First-principles data

Q: What does RPBE//rev-vdW-DF2 give for the dissociation of MoN(PF3)* into MoN* and PF3* on Mo/N-terminated β-Mo2N(001) (remark: this method puts whole depositions too far uphill; a ligand is bound by another atom than usual)?
A: The reaction energy (each species adsorbed separately) is 0.05 eV.

Q: What does r2SCAN+rVV10//rev-vdW-DF2 give for the reaction Al(C2H5)3I* → Al(C2H5)3* + I* on Al-terminated D023-ZrAl3(110) (remark: this method puts whole depositions too far uphill)?
A: The reaction energy (each species adsorbed separately) is -0.72 eV.

Q: What does r2SCAN+rVV10//rev-vdW-DF2 give for the decomposition of chemisorbed or physisorbed CHCHCHCHCH to surface-bound CHCHCHCHC and H on Al/Ru-terminated RuAl(110) (remark: not checked against measurements; the slab's lower magnetic state isn't used)?
A: The reaction energy (each species adsorbed separately) is -0.55 eV.

Task: estimate the rev-vdW-DF2//r2SCAN+rVV10 result for the reaction SiH2* → SiH* + H* (further dissociation; following SiH4 → SiH3* + H* and then SiH3* → SiH2* + H*; the grafted Si is bonded to four W of the surface) on bare W(110) facet (1.13 nm² surface cell) (remark: not checked against measurements).
Answer: reaction energy -0.38 eV

Task: estimate the RPBE//rev-vdW-DF2 result for HCOOH* dissociation to CHOH* + O* on O/Mo(110) with an initial coverage of 6.2 O atoms/nm² (surface cell area 1.12 nm²) (remark: not checked against measurements).
Answer: reaction energy (each species adsorbed separately) -0.75 eV

Task: estimate the rev-vdW-DF2 result for CNH2* → NH2* + C* on Al-terminated Ni2Al3(10-11) (remark: not checked against measurements).
Answer: reaction energy (each species adsorbed separately) -1.54 eV

Q: What does RPBE//rev-vdW-DF2 give for the reaction SiH2OC(CF3)(CHC(CF3)(O))* → SiHOC(CF3)(CHC(CF3)(O))* + H* on Rh(100) (remark: not checked against measurements)?
A: The reaction energy (each species adsorbed separately) is -0.86 eV.

Task: estimate the optB88-vdW//rev-vdW-DF2 result for the reaction CH3NCH* → CH3N* + CH* on Al-terminated NiAl(100) (remark: not checked against measurements).
Answer: reaction energy (each species adsorbed separately) -0.13 eV

Task: estimate the HSE06-D3(BJ)//r2SCAN+rVV10 result for the reaction O-H* + O-Ni(acac)* → (O)2Ni* + Hacac (later ligand exchange; following O-H* + Ni(acac)2 → O-Ni(acac)* + Hacac; the grafted Ni is bonded to one O, one OH and one Si of the surface) on amorphous SiO2 surface with an OH density of 4.1 nm⁻² (1.45 nm² surface cell) (remark: not checked against measurements; a structure isn't fully relaxed; one patch of a glass that a learned potential made).
Answer: reaction energy (to the separated products, at the best site found) 2.12 eV

Task: estimate the PBE0-D3(BJ) on r2SCAN+rVV10 geometries result for the reaction Si-H + HBr → Si-Br + H2 of one molecule with one Si-H bond in hydrogenated amorphous Si network (H12Si108) in which 10% of the atoms are H (a single Si–H bond, 1.5 Å, chosen for a low product, whose attacked Si has 1 H and 3 Si nearest neighbours and whose leaving H has 1 Si) (remark: the same calculation in r2SCAN+rVV10 missed its lab check on reaction energies; a learned potential made the glass; some cells of the glass have a lower form).
Answer: reaction energy (from the free gas and the empty glass, with the by-product removed to the gas, negative if favourable) -1.07 eV

Task: estimate the rev-vdW-DF2 result for the reaction Ti(N(CH3)2)2Cl2* + Si* → Ti(N(CH3)2)2Cl* + SiCl* on Si/Ti-terminated C54-TiSi2(131) (axes a < b < c) (remark: this method puts whole depositions too far uphill).
Answer: reaction energy (each species adsorbed separately) 0.12 eV

Q: What does RPBE//rev-vdW-DF2 give for the reaction SiH2N(C(CH3)(NCH3))(CH3)* → Me-amd* + SiH2* on Ni/Si-terminated NiSi(010) (axes b < a < c) (Me-amd: N,N'-dimethylacetamidinate) (remark: not checked against measurements)?
A: The reaction energy (each species adsorbed separately) is -1.07 eV.

Task: estimate the rev-vdW-DF2//r2SCAN+rVV10 result for the etch step Cl(g) → Cl (on its neighbour Si), with none of the surface's bonds parted (the first reaction of Cl• near the Si-Si back bond of (*Ge)(*GeCl)(*Si)SiCl) on Si0.5Ge0.5(100)(2×1) with one Cl per dimer atom (1.22 nm² surface cell) (remark: not checked against measurements; its electronic state is in doubt; one random arrangement of the alloy; without the halogen atom's spin-orbit coupling).
Answer: reaction energy (from the separated reactants to the product) -1.72 eV

Q: What does RPBE//rev-vdW-DF2 give for SiH3Cl* → SiH2Cl* + H* on CoSi(100) (Co/Si-terminated) with 3.2 nm⁻² of preadsorbed N,N'-dimethylacetamidinate (1.56 nm² cell, Me-amd: N,N'-dimethylacetamidinate) (remark: not checked against measurements; the surface itself rearranges; the layer rearranges into a higher form than its reference, and a lower one may exist; it may split as it lands; the layer rearranges into a lower form than its reference; the layer has a lower arrangement that the search missed)?
A: The reaction energy (each species adsorbed separately) is -0.45 eV.

Task: estimate the RPBE//rev-vdW-DF2 result for the splitting of surface-bound SiFCH3 into surface-bound SiCH3 and one fluorine adatom on the molybdenum/silicon-terminated (110) face of tetragonal MoSi2 (remark: not checked against measurements).
Answer: reaction energy (each species adsorbed separately) 0.06 eV

Task: estimate the r2SCAN+rVV10//rev-vdW-DF2 result for the reaction SiH* → H* + Si* on Si-terminated Mo3Si(110) precovered with 8.9 C per nm² (1.35 nm² cell) (remark: not checked against measurements; the surface itself rearranges; the layer rearranges into a higher form than its reference, and a lower one may exist; an adsorbed atom has sunk below the surface; an adsorbed state may be short-lived; may include a further rebuilding of the surface).
Answer: reaction energy (each species adsorbed separately) -0.40 eV

Q: What does rev-vdW-DF2 on r2SCAN+rVV10 geometries give for the reaction As-Se + HF → As-F + H-Se of one molecule with one As-Se bond in As2Se3 (amorphous) (lowest obtained in a survey of bonds of the same type) (remark: the same calculation in r2SCAN+rVV10 missed its lab check on reaction energies; a learned potential made the glass)?
A: The reaction energy (from the free gas and the empty glass, negative if favourable) is 0.03 eV.

Q: What does rev-vdW-DF2//r2SCAN+rVV10 give for the ligand transfer Cl* + Si(CH3)3(NMe2) → NMe2* + SiCl(CH3)3, which hands NMe2 to a top Hf atom (originally bonded to 4 O and 3 Cl) on HfO2(-111) (monoclinic, chlorinated surface, 9.2 Cl/nm²) (1.31 nm² surface cell) (remark: not checked against measurements; a far lower form of the product probably exists; includes the strain of a crowded layer; the product has a lower form)?
A: The reaction energy (from the separated reactants to the separated products) is 1.18 eV and the desorption energy of the gaseous product is 0.31 eV.

Task: estimate the r2SCAN+rVV10 result for the ligand transfer F* + HBr → Br* + HF, which hands Br to a top Mg atom (originally bonded to 5 F) on MgF2 (110) (1.58 nm² surface cell) (remark: not checked against measurements; the ligand ends on another atom).
Answer: reaction energy (from the separated reactants to the separated products) 0.39 eV

Task: estimate the rev-vdW-DF2 on r2SCAN+rVV10 geometries result for the reaction Si-O + HBr → Si-Br + H-O of one molecule with one Si-O bond in B- and P-doped silica glass with B:P:Si = 3:2:14 (simulated as Si28B6P4O75) (single site chosen for a low-energy product: bond length 1.6 Å, Si under attack bound to 4 O, departing O bound to 1 B and 1 Si with a bond angle of 140°) (remark: the same calculation in r2SCAN+rVV10 missed its lab check on reaction energies; the glass is a bond-switching model).
Answer: reaction energy (from the free gas and the empty glass, negative if favourable) -0.04 eV

Q: What does RPBE//rev-vdW-DF2 give for CH3CH2OH* → CH3CH2O* + H* on Ru(0001) precovered with 1.3 cod nm⁻² (1.59 nm² cell, cod: 1,5-cyclooctadiene) (remark: not checked against measurements)?
A: The reaction energy (each species adsorbed separately) is -0.52 eV.

Q: What does r2SCAN+rVV10//rev-vdW-DF2 give for the reaction TiCp(NH)Cl3* → Ti(HCl)CpNCl2* on N/Ti-terminated TiN(100) (remark: this method puts whole depositions too far uphill)?
A: The reaction energy (each species adsorbed separately) is 2.00 eV.

Q: What does HSE06-D3(BJ)//r2SCAN+rVV10 give for the etch step (*Si)2SiI2 → the surface without it + SiI2(g) (SiI2 leaving; once the site has reacted with 1 HI) on Si(100)-(2×1), with one H on each dimer atom (1.18 nm² cell) (remark: r2SCAN+rVV10 missed its lab check on desorption)?
A: The reaction energy (to the separated products) is 3.68 eV.

Task: estimate the rev-vdW-DF2 result for the reaction Al(N(CH3)2)2(Me-amd)* → Al(N(CH3)2)2* + Me-amd* on Al/Cu-terminated θ-CuAl2(101) (Me-amd: N,N'-dimethylacetamidinate) (remark: this method puts whole depositions too far uphill).
Answer: reaction energy (each species adsorbed separately) 0.12 eV